First-principles data

- amorphous SiO2 with 4.1 OH per nm², Cl atom (in ClHf; bonded to Hf) of the adsorbed product of the step O-H* + (O)2HfCl2* → (O)3HfCl* + HCl (earlier: HfCl4 binds at O-H and loses Cl as HCl, then the grafted group loses Cl as HCl to another O-H), coverage 0.69 per nm²: r2SCAN+rVV10 (remark: one small patch, and a learned potential made the glass; the surface is metastable, as it has a lower form; the product may have lower forms) d_Cl-Hf 2.33 Å, z coordinate relative to the highest non-hydrogen atom of the slab without adsorbate 2.6 Å